According to r²SCAN, one impact of a neutral 25 eV Ar atom on initially clean buckled-dimer Si(100)-p(2×2) with 10.2 Cl atoms added per nm² (incident along the normal, on a line that passes 1.95 Å from Cl 1.1 Å below the top and 1.75 Å from Si 4.3 Å below the top, slab at 0 K) (remark: not checked against measurements; a longer run might end differently; one trajectory, not a mean) has an E_final − E_initial (relaxed slab + outgoing species at rest vs. untouched slab + free projectile) of 0.79 eV.